Calculated properties

PBEsol gives Lu4SnC2Bi (space group P-6m2) an elastic constant C33 of 180.5 GPa, an elastic constant C44 of 52.27 GPa, a Poisson's ratio (Hill average) of 0.227, a longitudinal speed of sound in a polycrystal of 3.999 km/s, a transverse speed of sound in a polycrystal of 2.377 km/s and an elastic Debye temperature of 288.0 K.
r2SCAN predicts that tetragonal Sn₂SrS₃ (space group I4/mmm, No. 139) (in the unit cell of CaSn₂S₃) (remark: doubtful) has a calculated band gap of 0.16 eV.
r2SCAN gives tetragonal AgLaTe (space group P4/nmm, No. 129) (under uniaxial strain of +0.75% in the [100] direction) a lattice constant c of 8.946 Å, a density of 6.959 g/cm³, a mean distance to the nearest neighbour of 3.219 Å, a shortest distance from La to its first shell of neighbours of 3.249 Å, a longest distance from La to its first shell of neighbours of 3.341 Å and a mean transverse strain of -0.286 %.
BEEF-vdW predicts that HfPtPdAu (space group I-4m2) has an energy of formation of -0.77 eV per atom.